First-principles data

Task: estimate the PBEsol ΔSCF on r2SCAN+rVV10 geometries result for a surface W atom (bonded to H and 10 W; level with the adsorbate-free surface's top heavy atom) beside intact adsorbed ZnEt2 on clean W(110) (surface coverage 0.88 nm⁻²) (remark: its lab check passed, but had no case like this; at best metastable, as a reacted form is lower).
Answer: W 4f7/2 core-level binding energy (CLBE, Fermi-level reference, aligned to one measured peak) 31.21 eV and E$_B$(W 4f7/2) − E$_B$(substrate W 4f7/2) -0.19 eV

Q: What does PBEsol ΔSCF on r2SCAN+rVV10 geometries give for a W atom (in F5W; bonded to 5 F, and to N and O of the surface) of reacted WF6 (split into F5H2NW (with NH2 from the slab, on Hf and O) and F (on Hf)) on aminated m-HfO$_2$(001) with 3.8 bridging NH$_2$/nm² and 3.8 bridging OH/nm² (surface coverage 0.95 nm⁻²) (remark: its lab check passed, but had no case like this; the surface is metastable, as it has a lower form; its calibration, in a metal, may not carry over; other products may be lower; less sure, as electrons probably drifted into a level that the hole pulls down; functionals disagree widely; less sure for a transition metal in a compound)?
A: The binding energy E$_b$ of the tungsten 4f7/2 level with respect to the vacuum level of the surface without adsorbates (calibrated to one measured line) is 40.80 eV.

Task: estimate the PBEsol ΔSCF on r2SCAN geometries result for a W atom (bonded to 2 O at 2.18 to 2.45 Å and 8 W at 2.72 to 3.19 Å; in the electrode's outer plane) in a stack of amorphous Al$_2$O$_3$ film between (110)-oriented tungsten electrodes (remark: atoms' shifts narrowly missed their lab check; one small model of the interface; the stack has a lower, rebuilt form).
Answer: W 4f7/2 XPS peak position in binding energy (E$_F$ = 0, calibrated to one measured peak) 31.37 eV, E$_B$(W 4f) − mean E$_B$(W 4f, electrode interior) 0.22 eV, ΔE$_B$(W 4f, initial state) relative to the electrode interior mean 0.36 eV and final-state component of the W 4f CLS (vs. mean line in the electrode interior) -0.14 eV

Q: What does r2SCAN ΔSCF on r2SCAN+rVV10 geometries give for a W atom (in C10H24N3W; bonded to 3 N, and to 3 N and Al of the surface) of reacted W(NtBu)2(NMe2)2 (split into C10H24N3W (on Al and N) and C2H6N (on Al)) on bare AlN (10-10) substrate (surface coverage 0.59 nm⁻²) (remark: its lab check passed, but had no case like this; its calibration, in a metal, may not carry over; other products may be lower; less sure, as electrons probably drifted into a level that the hole pulls down; less sure for a transition metal in a compound)?
A: The binding energy E$_b$ of the tungsten 4f7/2 level with respect to the vacuum level of the surface without adsorbates (calibrated to one measured line) is 38.98 eV.

Q: What does RPBE ΔSCF on r2SCAN+rVV10 geometries give for a W atom (in Cl3W; bonded to 3 Cl, and to 3 Pt of the surface) of the adsorbed product of the step WCl4* → WCl3* + Cl* (earlier: WCl5 dissociates at its bond to Cl) on bare Pt(111) (coverage 0.94 per nm²) (remark: its lab check passed, but had no case like this; the program warned about the relaxation's electronic state; its calibration, in a metal, may not carry over; the product may have lower forms; less sure for a transition metal in a compound)?
A: The W 4f7/2 core-level binding energy (CLBE, Fermi-level reference, aligned to one measured peak) is 33.00 eV.

Task: estimate the HSE06 ΔSCF on r2SCAN+rVV10 geometries result for a W atom (bonded to 6 F, and to N of the surface) of intact adsorbed WF6 on amorphous Si$_3$N$_4$ terminated with 4.3 F and 4.3 NH per nm² (surface coverage 0.86 nm⁻²) (remark: its lab check passed, but had no case like this; one small patch, and a learned potential made the glass; the surface is metastable, as it has a lower form; its calibration, in a metal, may not carry over; at best metastable, as a reacted form is lower; less sure, as electrons probably drifted into a level that the hole pulls down; functionals disagree widely; less sure for a transition metal in a compound).
Answer: binding energy E$_b$ of the tungsten 4f7/2 level with respect to the vacuum level of the surface without adsorbates (calibrated to one measured line) 43.19 eV

Q: What does RPBE ΔSCF on r2SCAN+rVV10 geometries give for a W atom (in Cl4W; bonded to 4 Cl, and to 4 Cu of the surface) of the adsorbed product of the step WCl5 → WCl4* + Cl* on bare Cu(111) (coverage 1.14 per nm²) (remark: its lab check passed, but had no case like this; may be in another magnetic state; its calibration, in a metal, may not carry over; the product may have lower forms; less sure for a transition metal in a compound)?
A: The W 4f7/2 core-level binding energy (CLBE, Fermi-level reference, aligned to one measured peak) is 31.62 eV.

Task: estimate the PBEsol ΔSCF on r2SCAN+rVV10 geometries result for a W atom (in C6O5W; bonded to 6 C, and to Al of the surface) of reacted W(CO)6 (split into C6O5W (on Al) and O (on Al)) on clean Al(111) (surface coverage 0.91 nm⁻²) (remark: its lab check passed, but had no case like this; its calibration, in a metal, may not carry over; other products may be lower; less sure for a transition metal in a compound).
Answer: W 4f7/2 core-level binding energy (CLBE, Fermi-level reference, aligned to one measured peak) 31.33 eV